compound, space group, case, method, result, measured
Sn3S2Se4, -, "point defect Bi_Sn (next to 3 S and 3 Se) in a sheet, 1 in 9", DFT (PBE), WF 6.07 eV, -
hexagonal In, P6_3/mmc, "(0001) face, 5.5 Å film", DFT (PBE), surface energy γ 0.33 J m⁻², In (I4/mmm): mean surface energy 0.6 J/m²
trigonal SnZrHfSe6, P3m1, -, PBE+D3(BJ), calculated energy gap between occupied and unoccupied states 0.188 eV, -
Pt3ZnO6, Cmmm, "neutral H interstitial, 30-atom cell", HSE06 hybrid DFT, calculated largest gap near EF 1.865 eV; calculated energy gap between occupied and unoccupied states 0.000 eV, -